Simulation summary

When bixbyite-type Ni₂O₃ is calculated with LDA (remark: doubtful), the volume is 8.8 Å³ per atom.
We ran HSE06 on ZnP₂ [#33] and found that its longest distance from P to its first shell of neighbours is 2.418 Å.
We ran OFR2 on RhIr₂CoY₂ [#12] (remark: doubtful: it includes the strain energy of another functional's geometry) and found that its formation energy is -0.68 eV per atom.
We ran PBEsol on ZnCoTi₆ [#139] and found that its magnetic moment is 0.09 μB per atom.